Simulation summary

compound	symmetry	method	mean distance from C to its 6 nearest neighbours [Å]
C7Hf3NNb5	Amm2, No. 38	DFT (r2SCAN)	2.259